formula & space group & functional & remark & bulk modulus K [GPa] \\
\hline
rhombohedral Hf$_{2}$MoAl$_{3}$ & R$\bar{3}$m & PET-OMat-S (machine-learned potential) & - & 130 \\
monoclinic KY$_{2}$NbO$_{6}$ & C2/m & MACE-MPA-0 (machine-learned potential) & - & 97 \\
tetragonal Ti$_{2}$HfGa$_{5}$ & I4mm & PET-OMat-S (machine-learned potential) & doubtful: the cell is unstable against strain in DFT & 104 \\
trigonal ordered Cd$_{0.5}$Hg$_{0.5}$Se$_{0.25}$Te$_{0.75}$ & P3m1 & PBEsol & - & 43 \\